First-principles data

HSE06 gives Cd on Ge's site in rutile GeO2 (P42/mnm) (in its lowest form at each charge) (remark: not checked against measurements) a lowest principal value of the defect elastic dipole, q = -2, Fermi energy at the valence-band maximum (expansion positive) of 16.5 eV, a P2 (principal elastic dipole components ordered P1 ≤ P2 ≤ P3, positive = expansive), q = -2, EF = E_VBM of 30.5 eV and a highest principal component of the elastic dipole tensor, P_max (charge state -2, Fermi level at the valence band maximum, positive for expansion of the host) of 31.2 eV.